Calculated properties

amorphous Ga2O3, Ga atom (neighbours O at 1.86, 1.87, 1.88 and 1.89 Å; nearest metal Ga at 3.12 Å; 2.38 Å from the defect) at interstitial H (charge 0; as unbonded H; nearest metals Ga at 2.4 Å, Ga at 2.7 Å, Ga at 2.8 Å, Ga at 2.9 Å and Ga at 3.0 Å) | HSE06 on r2SCAN geometries (remark: a learned potential made the glass; this method's Ga and In couplings were 30 to 70% too small in two measured radicals; the isotropic part lacks core polarization; this form is never the stable one in HSE06) | isotropic hyperfine parameter for ⁶⁹Ga -52.7 MHz | ⁶⁹Ga principal hyperfine coupling (smallest in magnitude) -47.5 MHz | intermediate-magnitude principal component of the gallium-69 hyperfine interaction -55.1 MHz | gallium-69 principal hyperfine parameter A of largest magnitude -55.4 MHz
amorphous In-Ga-Zn-O (In:Ga:Zn = 1:2:1), Ga atom (neighbours O at 1.85, 1.85 and 1.86 Å; nearest metal Zn at 3.06 Å; 1.83 Å from the defect) with the most spin in its sphere at an O vacancy (charge +1; the missing O was bonded to 1 In, 2 Ga and 1 Zn; nearest metals Ga at 1.8 Å, In at 2.4 Å, Ga at 2.4 Å, Zn at 2.4 Å and Ga at 3.5 Å) | r²SCAN (remark: not checked against measurements; a learned potential made the glass; this method's Ga and In couplings were 30 to 70% too small in two measured radicals; the isotropic part lacks core polarization; this form is never the stable one in HSE06) | isotropic hyperfine parameter for ⁶⁹Ga 2073 MHz | ⁶⁹Ga principal hyperfine coupling (smallest in magnitude) 2001 MHz | intermediate-magnitude principal component of the gallium-69 hyperfine interaction 2002 MHz | gallium-69 principal hyperfine parameter A of largest magnitude 2214 MHz
amorphous InGaZnO4 of low density (5.24 g/cm³), Ga atom (neighbours O at 1.81, 1.87 and 1.89 Å; nearest metal Zn at 3.01 Å; 1.7 Å from the defect) with the most spin in its sphere at an O vacancy (charge +1; the missing O was bonded to 2 Ga and 1 Zn; nearest metals Ga at 1.7 Å, Ga at 1.8 Å, Zn at 3.3 Å, Ga at 3.9 Å and In at 3.9 Å) | HSE06 on r2SCAN geometries (remark: not checked against measurements; a learned potential made the glass; this method's Ga and In couplings were 30 to 70% too small in two measured radicals; the isotropic part lacks core polarization; this form is never the stable one in HSE06) | isotropic hyperfine parameter for ⁶⁹Ga 1871 MHz | ⁶⁹Ga principal hyperfine coupling (smallest in magnitude) 1803 MHz | intermediate-magnitude principal component of the gallium-69 hyperfine interaction 1804 MHz | gallium-69 principal hyperfine parameter A of largest magnitude 2006 MHz
amorphous Ga-Zn mixed oxide with a molar Ga-to-Zn ratio of 1:2, Ga atom (neighbours O at 1.84, 1.85 and 1.89 Å; nearest metal Zn at 2.61 Å; 1.78 Å from the defect) with the most spin in its sphere at an O vacancy (charge +1; the missing O was bonded to 1 Ga and 2 Zn; nearest metals Zn at 1.6 Å, Ga at 1.8 Å, Zn at 2.4 Å, Ga at 3.2 Å and Zn at 3.4 Å) | LAK on r2SCAN geometries (remark: not checked against measurements; a learned potential made the glass; the isotropic part lacks core polarization; this form is never the stable one in HSE06) | isotropic hyperfine parameter for ⁶⁹Ga 1376 MHz | ⁶⁹Ga principal hyperfine coupling (smallest in magnitude) 1306 MHz | intermediate-magnitude principal component of the gallium-69 hyperfine interaction 1311 MHz | gallium-69 principal hyperfine parameter A of largest magnitude 1510 MHz
amorphous In-Ga-Zn-O (In:Ga:Zn = 1:3:2), Ga atom (neighbours O at 1.78, 1.84, 1.84 and 1.95 Å; nearest metal Zn at 2.95 Å; 4.88 Å from the defect) at an O vacancy (charge +1; the missing O was bonded to 1 In and 2 Ga; nearest metals Ga at 1.8 Å, Ga at 1.9 Å, In at 2.7 Å, Zn at 3.4 Å and In at 3.5 Å) | HSE06 on r2SCAN geometries (remark: not checked against measurements; a learned potential made the glass; this method's Ga and In couplings were 30 to 70% too small in two measured radicals; the isotropic part lacks core polarization; this form is never the stable one in HSE06) | isotropic hyperfine parameter for ⁶⁹Ga 23.6 MHz | ⁶⁹Ga principal hyperfine coupling (smallest in magnitude) 20.6 MHz | intermediate-magnitude principal component of the gallium-69 hyperfine interaction 21.1 MHz | gallium-69 principal hyperfine parameter A of largest magnitude 29.1 MHz
amorphous Ga-Zn mixed oxide with a molar Ga-to-Zn ratio of 1:5, Ga atom (neighbours O at 1.84, 1.84 and 1.85 Å; H at 1.73 Å; nearest metal Zn at 2.78 Å; 1.73 Å from the defect) at an O vacancy holding one H (charge 0; as H on metal; the missing O was bonded to 2 Ga and 1 Zn; nearest metals Ga at 1.9 Å, Ga at 2.0 Å, Ga at 2.5 Å, Zn at 2.5 Å and Zn at 3.1 Å) | HSE06 on r2SCAN geometries (remark: not checked against measurements; a learned potential made the glass; this method's Ga and In couplings were 30 to 70% too small in two measured radicals; the isotropic part lacks core polarization; this form is never the stable one in HSE06) | isotropic hyperfine parameter for ⁶⁹Ga 35.6 MHz | ⁶⁹Ga principal hyperfine coupling (smallest in magnitude) 32.4 MHz | intermediate-magnitude principal component of the gallium-69 hyperfine interaction 33.2 MHz | gallium-69 principal hyperfine parameter A of largest magnitude 41.3 MHz
amorphous Ga-Zn mixed oxide with a molar Ga-to-Zn ratio of 1:1, Ga atom (neighbours O at 1.81, 1.85 and 1.90 Å; H at 1.62 Å; nearest metal Zn at 3.00 Å; 1.62 Å from the defect) at an O vacancy holding one H (charge 0; as H on metal; the missing O was bonded to 2 Ga and 1 Zn; nearest metals Zn at 1.8 Å, Ga at 1.9 Å, Ga at 2.1 Å, Zn at 3.4 Å and Ga at 3.5 Å) | r²SCAN (remark: not checked against measurements; a learned potential made the glass; this method's Ga and In couplings were 30 to 70% too small in two measured radicals; the isotropic part lacks core polarization; this form is never the stable one in HSE06) | isotropic hyperfine parameter for ⁶⁹Ga 434 MHz | ⁶⁹Ga principal hyperfine coupling (smallest in magnitude) 415 MHz | intermediate-magnitude principal component of the gallium-69 hyperfine interaction 416 MHz | gallium-69 principal hyperfine parameter A of largest magnitude 472 MHz
amorphous In-Ga mixed oxide with a molar In-to-Ga ratio of 1:2, Ga atom (neighbours O at 1.87, 1.90, 1.93, 1.98 and 2.02 Å; nearest metal Ga at 2.86 Å; 4.14 Å from the defect) at an O vacancy (charge +1; the missing O was bonded to 2 Ga; nearest metals Ga at 1.7 Å, Ga at 1.9 Å, Ga at 2.6 Å, In at 3.3 Å and In at 3.6 Å) | LAK on r2SCAN geometries (remark: not checked against measurements; a learned potential made the glass; the isotropic part lacks core polarization; this form is never the stable one in HSE06) | isotropic hyperfine parameter for ⁶⁹Ga 35.9 MHz | ⁶⁹Ga principal hyperfine coupling (smallest in magnitude) 33.1 MHz | intermediate-magnitude principal component of the gallium-69 hyperfine interaction 33.4 MHz | gallium-69 principal hyperfine parameter A of largest magnitude 41.1 MHz